Crystal & Space group & Case & Method & Remark & Result \\
\hline
beta-N4Si3 & - & vacant N site adjacent to a Mg dopant on a Si site, most stable configuration of each charge state & HSE06 & not checked against measurements & (1+/1-) level relative to the valence band maximum 1.30 eV; ∂(ε(+1/-1) − E_VBM)/∂P -24 meV/GPa; pressure coefficient of the energy separation from the (+1/-1) level up to the CBM 38 meV/GPa \\
monoclinic Al7InN8 & Cm & Ag dopant on an In site, ordered alloy & r²SCAN with HSE06 band edges & less sure for a partly filled d or f shell; the host's gap may be too narrow & (1+/0) level relative to the valence band maximum 1.31 eV; (1+/0) level's depth below the conduction band minimum 3.22 eV \\
Te-site Hf in free-standing 2H-MoTe2 single layer & - & - & HSE06 & the same atoms are lower as another defect; such values missed their lab check & (0/1-) level relative to the valence band maximum 1.39 eV; (0/1-) level's depth below the conduction band minimum 0.18 eV; (0/-1) charge transition level relative to the vacuum level -3.82 eV \\
vacancy of Mo beside an adatom of H in free-standing monolayer 2H-MoSe2 & - & - & dielectric-dependent range-separated hybrid r²SCAN & such values missed their lab check & (1-/2-) level relative to the valence band maximum 2.26 eV; (1-/2-) level's depth below the conduction band minimum 0.17 eV; (-1/-2) charge transition level relative to the vacuum level -3.72 eV \\
monoclinic As2Se3 & P21/c & interstitial P & r²SCAN+rVV10 with HSE06 band edges & a lower state may be missing & (3+/1+) level relative to the valence band maximum 0.41 eV; (3+/1+) level's depth below the conduction band minimum 1.59 eV \\
cubic AsIn & F-43m & F dopant on an As site & r²SCAN+rVV10 with HSE06 band edges & spin-orbit coupling matters here, and is left out; a charge may not be stable; a lower state may be missing; this method missed its lab check & (2+/0) level relative to the valence band maximum 0.32 eV; (2+/0) level's depth below the conduction band minimum 0.11 eV \\
wurtzite OZn & - & As interstitial & HSE06 & a lower state may be missing; the host's gap may be too narrow; this method missed its lab check & (3+/1+) level relative to the valence band maximum 1.96 eV; (3+/1+) level's depth below the conduction band minimum 0.58 eV; (1+/0) level relative to the valence band maximum 2.14 eV; (1+/0) level's depth below the conduction band minimum 0.40 eV \\
quartz (O2Si) & P3221 & Fe interstitial, most stable configuration of each charge state & HSE06 & not checked against measurements & (2+/1+) level relative to the valence band maximum 3.66 eV \\